First-principles data

We ran r²SCAN+rVV10+SOC on Ti5Hf3C2N4 (space group P1) (remark: doubtful: it includes the strain energy of another functional's geometry) and found that its energy of mixing ΔE_mix (reference states: Hf4CN2 and Ti4CN2, both in space group P1) is 25.07 meV per atom.